DFT results

bilayer of MoSiGeN4 (N-Ge-N-Mo-N-Si-N from the bottom) on WSi2N4 with its upper layer shifted 5/6 of the cell's long diagonal from AbBcBbA AbBcBbA stacking, sites lettered from the bottom, anions in capitals, strained to a common lattice, AbBcBbA BcCaCcB is at 1/3 by r2SCAN+rVV10 (remark: not checked against measurements) => ΔE w.r.t. AbBcBbA BcCaCcB stacking 43.35 meV per unit cell, interlayer distance between facing atomic planes 3.199 Å, electrostatic potential jump from the vacuum below to the vacuum above 547.8 mV
parallel bilayer of MoSi2N4 in AbBcBbA AbBcBbA stacking, -4% in-plane biaxial strain, sites labeled bottom to top, uppercase for anions and lowercase for cations by HSE06-D3(BJ) on r2SCAN+rVV10 geometries (remark: not checked against measurements; sensitive to the layer spacing, which this method didn't relax) => ΔE w.r.t. AbBcBbA BcCaCcB stacking 72.93 meV per unit cell
parallel bilayer of WSi2N4 midway between AbBcBbA BcCaCcB and AbBcBbA CaAbAaC stacking, +2% in-plane biaxial strain, sites labeled bottom to top, uppercase for anions and lowercase for cations by optB86b-vdW (remark: not checked against measurements) => ΔE w.r.t. AbBcBbA BcCaCcB stacking 14.01 meV per unit cell, interlayer distance between facing atomic planes 3.070 Å